Calculated properties

crystal	space group	theory	result
Ba3Ge2Si2	C2/m	DFT-r2SCAN	5p orbital population per Ba atom (occupied states) 6.0; occupied Ba 5p band center relative to the Fermi level -13.77 eV; 4s orbital population per Ge atom (occupied states) 1.6; occupied Ge 4s band center relative to the Fermi level -7.86 eV; 4p orbital population per Ge atom (occupied states) 3.7; occupied Ge 4p band center relative to the Fermi level -1.63 eV
Ca2Ga2Ge	No. 12	DFT-r2SCAN	4s orbital population per Ga atom (occupied states) 1.3; occupied Ga 4s band center relative to the Fermi level -6.30 eV; 4p orbital population per Ga atom (occupied states) 2.6; occupied Ga 4p band center relative to the Fermi level -2.56 eV; 4s orbital population per Ge atom (occupied states) 1.4; occupied Ge 4s band center relative to the Fermi level -8.95 eV
Hg3TeO6	No. 206	DFT-r2SCAN	5d orbital population per Hg atom (occupied states) 9.7; occupied Hg 5d band center relative to the valence band maximum -5.23 eV; 5s orbital population per Te atom (occupied states) 0.7; occupied Te 5s band center relative to the valence band maximum -9.77 eV; 5p orbital population per Te atom (occupied states) 1.3; occupied Te 5p band center relative to the valence band maximum -5.45 eV
LaPdAgSn2	No. 129	DFT-r2SCAN	4d orbital population per Ag atom (occupied states) 9.8; occupied Ag 4d band center relative to the Fermi level -5.06 eV; 5s orbital population per Sn atom (occupied states) 1.4; occupied Sn 5s band center relative to the Fermi level -7.63 eV; 5p orbital population per Sn atom (occupied states) 2.9; occupied Sn 5p band center relative to the Fermi level -2.74 eV